First-principles data

cadmium metaborate (CdB₂O₄) (I4/m, No. 87) ([001] axis strained uniaxially by -2.4%) was studied in MACE-MPA-0 (machine-learned potential), where its E_strained − E_unstrained equals 5.657 meV atom⁻¹ and its axial stress under uniaxial loading (tensile positive) equals -6.888 GPa.

Within Stillinger-Weber (force field), zinc(II) selenide (ZnSe) (P4₂/mnm, No. 136) (-0.75% isotropic strain within the (100) plane) is found to have an E_strained − E_unstrained of 0.880 meV atom⁻¹ and a half-trace of the in-plane stress tensor (compression negative) of -0.726 GPa.

Within PET-OMat-S (machine-learned potential), delafossite CuLaO₂ (-0.8% isotropic strain within the (101̄0) plane) is found to have an E_strained − E_unstrained of 1.438 meV atom⁻¹ and a half-trace of the in-plane stress tensor (compression negative) of -1.591 GPa.

Sc2Si4O11 (P-1) (-1.6% uniaxial strain along [100]) was studied in rev-vdW-DF2, where its E_strained − E_unstrained equals 1.572 meV atom⁻¹ and its axial stress under uniaxial loading (tensile positive) equals -1.982 GPa.

Within PET-MAD-S 1.6 (machine-learned potential), LaO₁₂Sb₂Sn₂Y (P31m, No. 157) (+0.75% isotropic strain within the (0001) plane) is found to have an E_strained − E_unstrained of 1.331 meV atom⁻¹ and a half-trace of the in-plane stress tensor (compression negative) of 2.078 GPa.

aluminum bismuth sulfide (AlBiS) (Cmc2₁, No. 36) (-3% isotropic strain within the (001) plane) was studied in MACE-MPA-0 (machine-learned potential), where its E_strained − E_unstrained equals 14.02 meV atom⁻¹ and its half-trace of the in-plane stress tensor (compression negative) equals -2.876 GPa.

Within SevenNet-l3i5 (machine-learned potential), TiNb₂ intermetallic (Cmcm, No. 63) (+2% isotropic strain within the (100) plane) is found to have an E_strained − E_unstrained of 4.552 meV atom⁻¹ and a half-trace of the in-plane stress tensor (compression negative) of 1.989 GPa.

hafnium zirconium nitride (HfZr₂N) (Cmc2₁, No. 36) (-1.5% isotropic strain within the (010) plane) was studied in PET-OMat-S (machine-learned potential), where its E_strained − E_unstrained equals 5.404 meV atom⁻¹ and its half-trace of the in-plane stress tensor (compression negative) equals -3.300 GPa.